First-principles data

interstitial H in amorphous In-Si oxide (In:Si = 14:1), 152-atom sample no. 1 by r²SCAN + transition-state theory (remark: a learned potential made the glass; not checked against measurements) → H/D diffusivity ratio, DH/DD, at 100 °C 1.4, H/D diffusivity ratio, DH/DD, at 200 °C 1.4, H/D diffusivity ratio, DH/DD, at 300 °C 1.4, H/D diffusivity ratio, DH/DD, at 400 °C 1.4
hydrogen interstitial defect in amorphous In-Ga-Zn oxide of metal composition In:Ga:Zn = 1:1:4, independent structural model 1 with 156 atoms by r²SCAN + transition-state theory (remark: a learned potential made the glass; not checked against measurements) → H/D diffusivity ratio, DH/DD, at 100 °C 2.2, H/D diffusivity ratio, DH/DD, at 200 °C 1.8, H/D diffusivity ratio, DH/DD, at 300 °C 1.6